a-GeSe2, reaction Ge-Se + NH3 → Ge-NH2 + H-Se of one molecule with one Ge-Se bond, at one 2.4 Å bond picked for a low product, with the attacked Ge bonded to 4 Se, and the leaving Se to 1 Se and 1 Ge at an angle of 108° to the bond / PBE0-D3(BJ) on r2SCAN+rVV10 geometries (remark: a learned potential made the glass; the highest of 2 saddles; a higher saddle may lie on the way) / calculated gap of the cell at Γ (at the transition state): 2.16 eV